First-principles data

When antimony incorporated on the tellurium sublattice (Sb_Te) (site 5 of 6) in MgCd4ZnTe6 [P3m1, #156] (x_Sb = 16.7%) is calculated with r2SCAN meta-GGA, the lattice constant a is 4.510 Å, the lattice constant c is 22.93 Å, the mean distance from the doped site to its 4 nearest neighbours is 2.851 Å and the change in volume per atom is -0.722 %. We ran HSE06 hybrid DFT on antimony incorporated on the arsenic sublattice (Sb_As) in ZrCuSiAs-type LaZnAsO (x_Sb = 12.5%) and found that its lattice constant a is 4.113 Å, its lattice constant c is 9.192 Å, its mean distance from the doped site to its 4 nearest neighbours is 2.701 Å and its change in volume per atom is 1.603 %. When Sr2Au3Al4Sb [P-4m2, #115] is calculated with r2SCAN meta-GGA, the lattice constant a is 4.540 Å and the lattice constant c is 10.74 Å. When tantalum incorporated on the zirconium sublattice (Ta_Zr) in ZrIrGa5 [P4/mmm, #123] (1/4 substitution) is calculated with DFT (PBEsol), the lattice constant a is 4.195 Å, the lattice constant c is 6.623 Å, the mean distance from the doped site to its 14 nearest neighbours is 2.935 Å and the change in volume per atom is -1.050 %. When nickel incorporated on the silicon sublattice (Ni_Si) (site 2 of 2) in iron disilicide [Cmce, #64] (1/16 substitution) is calculated with DFT (PBEsol), the lattice constant a is 9.805 Å, the lattice constant b is 7.710 Å, the lattice constant c is 7.744 Å, the mean distance from the doped site to its 9 nearest neighbours is 2.433 Å and the change in volume per atom is 0.242 %. We ran HSE06 hybrid DFT on Al6PAs5 [C222, #21] and found that its lattice constant a is 5.647 Å, its lattice constant b is 16.94 Å and its lattice constant c is 5.647 Å. When Ge substituting for In (site 1 of 2) in In3Te4 [R-3m] (1 in 12) is calculated with r2SCAN+D3(BJ), the lattice constant a is 4.267 Å, the lattice constant c is 40.94 Å, the mean distance from the doped site to its 6 nearest neighbours is 2.970 Å and the change in volume per atom is -0.613 %. When titanium incorporated on the hafnium sublattice (Ti_Hf) in Hf2PdSi2 [P4/mbm, #127] (1/12 substitution) is calculated with r2SCAN meta-GGA, the lattice constant a is 6.387 Å, the lattice constant c is 3.984 Å, the mean distance from the doped site to its 15 nearest neighbours is 3.002 Å and the change in volume per atom is -0.771 %. When scandium incorporated on the yttrium sublattice (Sc_Y) in YIr2GaSi [P4/nmm, #129] (1/8 substitution) is calculated with r2SCAN meta-GGA, the lattice constant a is 4.046 Å, the lattice constant c is 10.37 Å, the mean distance from the doped site to its 16 nearest neighbours is 3.159 Å and the change in volume per atom is -0.783 %. We ran r2SCAN+rVV10 on MoVTe4 [P-3m1, #164] and found that its lattice constant a is 3.571 Å and its lattice constant c is 28.15 Å. We ran r2SCAN meta-GGA on rhenium incorporated on the silicon sublattice (Re_Si) in dizirconium silicide [I4/mcm, #140] (x_Re = 12.5%) and found that its lattice constant a is 6.596 Å, its lattice constant c is 5.390 Å, its mean distance from the doped site to its 10 nearest neighbours is 2.796 Å and its change in volume per atom is 0.735 %. When hafnium incorporated on the yttrium sublattice (Hf_Y) in YPtP [P-6m2, #187] (1/12 substitution) is calculated with r2SCAN meta-GGA, the lattice constant a is 4.094 Å, the lattice constant c is 3.879 Å, the mean distance from the doped site to its 12 nearest neighbours is 2.981 Å and the change in volume per atom is -1.351 %.